Crystal	Case	Method	Remark	log10 of the ratio of the uptake rate on Ru(0001) to that on Al2O3 at 150 °C
bare Ru(0001) versus amorphous Al2O3 with 7.2 OH per nm²	initial uptake of trimethylaluminium after the inhibitor aniline (100 Pa; a layer with a one-molecule gap in each cell wherever it stays), precursor at 10 Pa	transition-state theory on r2SCAN+rVV10 (no better than guessing on published processes)	this method missed its lab check on sticking probabilities; first steps on ideal surfaces, not a film's selectivity; one patch of a glass that a learned potential made; the slab has a lower form; this approach missed its lab check on selectivity; uptake on Ru(0001) may be too high	0.0